First-principles data

1. a-SiO₂ slab with 4.1 surface OH per nm², reaction WF6 → WF5* + F* at a full inhibitor layer of (dimethylamino)trimethylsilane (bound by SiMe3(NMe2) + H* → SiC3H9* + C2H7N; 2.8 per nm²), less one molecule per cell,, 1.45 nm² surface unit cell: r2SCAN+rVV10 (remark: not checked against measurements; an unconfirmed saddle; one patch of a glass that a learned potential made; the slab has a lower form) transition-state energy (relative to the separated reactants) 0.18 eV, activation barrier (from the adsorbed state) 0.59 eV, shift of the transition-state energy by the inhibitor (inhibited less uninhibited surface, each at its best site) -0.10 eV
2. bare Ru(0001), reaction Hf(NMe2)4 → C8H23HfN4* + H* (by C-H scission; Hf(NMe2)4 = tetrakis(dimethylamido)hafnium) at a full inhibitor layer of ethanol (bound by EtOH → C2H5O* + ½ H2; 5.7 per nm²), 1.57 nm² cell: rev-vdW-DF2//r2SCAN+rVV10 (remark: not checked against measurements; the inhibitors move aside, over an unknown barrier) transition-state energy (relative to the separated reactants) 1.25 eV, activation barrier (from the adsorbed state) 1.79 eV, shift of the transition-state energy by the inhibitor (inhibited less uninhibited surface, each at its best site) 4.08 eV, reaction energy (from the separated reactants to the adsorbed products) 0.77 eV
3. amorphous Al2O3, reaction Al-O + H2O → Al-OH + H-O of one molecule with one Al-O bond, lowest found in a search over such bonds: r2SCAN+rVV10 (remark: barely checked against measurements; a learned potential made the glass; probably about 0.2 eV too low, to judge by coupled cluster on molecules; the search is unsure in glasses with a metal; includes a lasting rearrangement of the glass) transition-state energy (relative to the free gas and the empty glass) -0.94 eV
4. non-crystalline Si₃N₄ with 4.3 surface NH₂ and 4.3 surface NH per square nanometer, reaction [CH3O3S]* + HfCp(NMe2)3 → NMe2* + [CH3O3S]Hf(C5H5)(NMe2)2 (HfCp(NMe2)3 = (cyclopentadienyl)tris(dimethylamido)hafnium) at a full inhibitor layer of methanesulfonic acid (bound by MeSO3H + NH2* → CH3SO3* + NH3; 3.4 per nm²), less one molecule per cell,, 1.16 nm² surface unit cell: optB88-vdW//r2SCAN+rVV10 (remark: not checked against measurements; a higher saddle may lie on the way; an unconfirmed saddle; its edge-sharing tetrahedra may be unusually reactive; one patch of a glass that a learned potential made; the slab has a lower form) transition-state energy (relative to the separated reactants) 2.07 eV, activation barrier (from the adsorbed state) 3.31 eV
5. clean W(110), reaction AlMe2(OiPr) → AlC4H10O* + CH3* (AlMe2(OiPr) = isopropoxodimethylaluminium) at a full inhibitor layer of bis(dimethylamino)dimethylsilane (bound by SiMe2(NMe2)2 → SiC4H12N* + C2H6N*; 1.3 per nm²), less one molecule per cell,, 1.48 nm² surface unit cell: rev-vdW-DF2//r2SCAN+rVV10 (remark: not checked against measurements) transition-state energy (relative to the separated reactants) -2.31 eV, activation barrier (from the adsorbed state) 0.02 eV, shift of the transition-state energy by the inhibitor (inhibited less uninhibited surface, each at its best site) 0.24 eV, reaction energy (from the separated reactants to the adsorbed products) -2.62 eV
6. a-HfO₂ slab with 6.7 surface OH per nm², reaction [C6H5N]H* + HfCp(NMe2)3 → [C6H5N]Hf(C5H5)(NMe2)2* + HNMe2 (HfCp(NMe2)3 = (cyclopentadienyl)tris(dimethylamido)hafnium) at a full inhibitor layer of aniline (bound by aniline + OH* → C6H6N* + H2O; 4.2 per nm²), less one molecule per cell,, 1.19 nm² surface unit cell: rev-vdW-DF2//r2SCAN+rVV10 (remark: not checked against measurements; an unconfirmed saddle; one patch of a glass that a learned potential made) transition-state energy (relative to the separated reactants) 1.12 eV, activation barrier (from the adsorbed state) 1.85 eV